Calculated properties

HSE06 run on rutile SnO2 (space group P42/mnm), Na on Sn's site, charge -3 finished: distance from Na to O (the 2 nearest O) = 2.17 Å, stretching force constant between Na and O (the 2 nearest O) = 3.4 eV/Å², distance from Na to O (the 3rd to 6th nearest O) = 2.24 Å, stretching force constant between Na and O (the 3rd to 6th nearest O) = 2.2 eV/Å²
r2SCAN run on corundum (Al2O3), substitutional Na on the Al site, charge -2 finished: distance from Na to O (the 3 nearest O) = 2.03 Å, stretching force constant between Na and O (the 3 nearest O) = 7.5 eV/Å², distance from Na to O (the 4th to 6th nearest O) = 2.21 Å, stretching force constant between Na and O (the 4th to 6th nearest O) = 2.4 eV/Å²